First-principles data

Calculations on MgMnW₃N₅ (space group P3m1) with r2SCAN yield a formation energy of -0.7 eV/atom. Calculations on BaAc₉ON₈H (space group P4/m) with r2SCAN yield a formation energy of -1.4 eV/atom. With r2SCAN, we obtain for ordered AcGa₀.₅Al₀.₅O₃ (space group Fm3̄m) a formation energy of -3.3 eV/atom. Calculations on Nb₁₀Co₂Pt₃ (space group Pmn2₁) with r2SCAN yield a formation energy of -0.4 eV/atom. Calculations on Hf₂Os₃Al₂ (space group I4/mmm) with r2SCAN yield a formation energy of -0.7 eV/atom. With r²SCAN+rVV10, we obtain for Li10ZnGeSi4Te4Se12 (space group C2) a formation energy of -0.9 eV/atom. Calculations on SrCaCuO₂I₂ (space group I4mm) with r²SCAN+U+rVV10 yield a formation energy of -2.0 eV/atom. Calculations on MgAlSbSe (space group R3m) with r²SCAN+rVV10 yield a formation energy of -0.8 eV/atom. Calculations on K₂Os₂O₉ (space group C2/c) with r2SCAN yield a formation energy of -1.3 eV/atom. With r2SCAN, we obtain for Ti₂V₂Au₆N₃ (space group R3̄m) a formation energy of -0.8 eV/atom. Calculations on Ag₂CuNbTe₄ (space group P4̄2m) with r2SCAN yield a formation energy of -0.3 eV/atom. With r2SCAN, we obtain for CuSc₃GeS₇ (space group R3̄) a formation energy of -1.4 eV/atom.